Simulation summary

formula  space group  functional  VB1–VB2 splitting [eV]
C2HCl5  P21/c  r²SCAN+rVV10  0.00
KBa2AcS4  P2/m  r²SCAN+rVV10  0.00
Cs2Hg2GeBr4  I4/mmm  r²SCAN+rVV10  1.67
Ag2SiTeS4  P1  r²SCAN+rVV10  0.27
carlfriesite (CaTe3O8)  -  r²SCAN  0.00
C12H8CdN2O3S2  P-1  r²SCAN+rVV10  0.01
NaC2O3N2H3  P21/m  r²SCAN  0.42
KNi2Se3  R-3m  r²SCAN  0.03
CuSc2InS4  Cmcm  r²SCAN  0.26
BiZn2O2(PO4)  Pnma  r²SCAN  0.00
Na3AsSe4  I-43m  r²SCAN+rVV10  0.00
Ac2NBr3  Ibam  r²SCAN+rVV10  0.04
BaSrGa4O8  P-31m  r²SCAN  0.00
PaBr4F  I4/m  r²SCAN+rVV10  0.25
LaO(OH)  P21/m  r²SCAN  0.25
C16H12ClNO3  P-1  r²SCAN+rVV10  0.35
RbAgTiF6  P312  r²SCAN  0.00
PmAcS3  Pnma  r²SCAN+rVV10  0.00
PrNdH2I4  P-6m2  r²SCAN+rVV10  0.23
CsYCdSe3  Cmcm  r²SCAN+rVV10  0.02
BiAl2Te4  P4/nnc  r²SCAN+rVV10  0.00
Y3AsTe3  P63/m  r²SCAN+rVV10  0.36
NbTeBr3  P2/c  r²SCAN+rVV10  0.03
Ba2Cu2Cd2S5  C2/m  r²SCAN  0.05
Rb3AsSe16  Fd-3  r²SCAN+rVV10  0.00
LiBaLaSe3  Cmcm  r²SCAN+rVV10  0.00
NaGe2O2(AsO4)  C2/c  r²SCAN  0.04
CsAuI6  P-1  r²SCAN+rVV10  0.14
La2Si3O9  C2/m  r²SCAN  0.04
FrKAuSb  P21/m  r²SCAN+rVV10  0.86
C8H24N7Ta  C2/m  r²SCAN+rVV10  0.00
V2MoO8  Cm  r²SCAN+rVV10  0.04